DFT results

FeBe5 intermetallic in F-43m by r2SCAN -> net magnetic moment 0.00 μB/atom
Sr6SnGe2 in Immm by r2SCAN -> volume 36.2 Å³/atom
Mg2ZnO3 in Cmc21 by r2SCAN -> electron mass (along c) 0.34 m_e, electron mass (along b) 0.35 m_e, electron mass (along a) 0.35 m_e
La4PTe2S in P2/m by r²SCAN+rVV10 (remark: metallic, and in good metals electrons carry most of the heat) -> bulk over shear modulus 1.82, longitudinal sound speed 4.46 km/s, transverse sound speed 2.51 km/s, mean sound speed 2.79 km/s, Debye temperature 268 K, minimum lattice thermal conductivity 0.55 W/(m K)
Bi4ZnO9 (bismuth zinc oxide) in P2/c by r2SCAN -> hydrostatic bulk modulus 83.8 GPa
Ni(H2PO4)2·2H2O in P2_1/c by r²SCAN+U+rVV10 -> elastic constant (C11) 84.2 GPa, elastic constant (C12) 45.2 GPa, elastic constant (C13) 30.7 GPa, elastic constant (C22) 111 GPa, elastic constant (C23) 51.0 GPa, elastic constant (C33) 101 GPa
Sc8C3NS3 in R-3m by r2SCAN -> highest NQR line (S) 1.61 MHz
CrSbO4 in P2_1/c by HSE06 -> computed band gap 3.66 eV
Na2CuP2O7 in C2/c by r2SCAN -> elastic constant (C46) -0.2 GPa
FeCoP2 in P21/m by r2SCAN -> resistivity times mean free path along worst axis 41.2 ×10⁻¹⁶ Ω m²
Ba5Ga2Al3Sn intermetallic in P-6m2 by r2SCAN -> colour CIELAB (L*) 76, colour CIELAB (a*) 1, colour CIELAB (b*) 3, colour CIELAB (C*) 4
AlAs3S5Cl4 in P2_1/m by r²SCAN+rVV10 -> energy above hull 0.0 meV/atom, cohesive energy 3.34 eV/atom, density 2.70 g/cm³; vs experiment: AlAs3S5Cl4 (phase not stated): density 2.64 g/cm³ (single crystal, calculated from X-ray cell)
In3PaBr7 (indium protactinium bromide) in Cm by r²SCAN+rVV10 -> volume 34.8 Å³/atom
In2SiClF5 in I4mm by r2SCAN -> energy above hull 64 meV/atom, cohesive energy 4.16 eV/atom, density 3.87 g/cm³
GeVO(PO4) in P-1 by r²SCAN+U -> elastic constant (C44) 49.1 GPa, elastic constant (C55) 32.7 GPa, elastic constant (C66) 42.5 GPa, elastic constant (C14) 19.5 GPa, elastic constant (C15) 2.2 GPa, elastic constant (C16) 2.7 GPa
Mn2GaO4 (manganese gallium oxide) in P4_122 by HSE06 -> computed band gap 2.83 eV